Calculated properties

hexagonal pentatitanium trisilicide, (11-22) slab
functional: DFT (r2SCAN)
work function: 3.9 eV
observed: Ti5Si3 (P63/mcm): work function 3.71 eV

orthorhombic MnFe₂Sn₃ [Cmmm], (110) slab
functional: DFT (r2SCAN)
work function: 4.3 eV

orthorhombic Li₄Pt₃Zn₂ [Cccm], (010) slab
functional: r2SCAN+rVV10
work function: 3.6 eV

orthorhombic TmMn₆Al₆ [Imm2], (310) slab
functional: DFT (r2SCAN)
work function: 4.3 eV

trigonal Sc₃AgGa₂ [P-3m1], (11-20) slab
functional: DFT (r2SCAN)
work function: 4.0 eV

rhombohedral Li₃Cd₂In₃ [R3m], (11-20) slab
functional: r2SCAN+rVV10
work function: 4.1 eV

C15 ZrFe₂ [Fd-3m], (311) slab
functional: DFT (r2SCAN)
work function: 3.9 eV

YRu2SiC [Cmcm], (112) surface
functional: DFT (r2SCAN)
work function: 4.1 eV

orthorhombic YCrB₄ [Pbam], (010) slab
functional: DFT-PBEsol
work function: 4.3 eV

LiCu6 [R-3], (10-11) surface
functional: DFT (r2SCAN)
work function: 3.5 eV

monoclinic Ba₂Rh₂Sn [C2/c], (100) slab
functional: r2SCAN+rVV10
work function: 2.5 eV

monoclinic Pt₅Ge [C2/m], (110) slab
functional: DFT (r2SCAN)
work function: 5.4 eV

CaZnBi2 [I4/mmm], (114) surface
functional: DFT (r2SCAN)
work function: 4.0 eV

Sc3MgC4 [Immm], (100) surface
functional: DFT (r2SCAN)
work function: 3.0 eV

tetragonal Zr₅AlPb₂ [I4/mcm], (001) slab
functional: DFT (r2SCAN)
work function: 3.7 eV

hexagonal CaPtP [P6₃/mmc], (10-12) slab
functional: r2SCAN+rVV10
work function: 4.0 eV

Hf2Zn3 [Cmcm], (150) surface
functional: DFT (r2SCAN)
work function: 3.8 eV

YHg3 [P63/mmc], (0001) surface
functional: DFT (r2SCAN)
work function: 3.9 eV

trigonal Fe₂Co₃Ge [P-3m1], (10-12) slab
functional: DFT (r2SCAN)
work function: 4.8 eV

copper, (100) slab
functional: DFT-PBEsol
work function: 4.7 eV
observed: work function 4.5 eV (single crystal, (100) face)

trigonal Pt₂In₃ [P-3m1], (01-11) slab
functional: r2SCAN+rVV10
work function: 4.3 eV

orthorhombic MgNiP [Pnma], (112) slab, spin-unpolarized
functional: DFT (r2SCAN)
work function: 4.1 eV

orthorhombic Hg₅Pb [Pmmn], (110) slab
functional: r2SCAN+rVV10
work function: 4.3 eV

orthorhombic Ca₂Pd₃ [Immm], (011) slab
functional: r2SCAN+rVV10
work function: 3.0 eV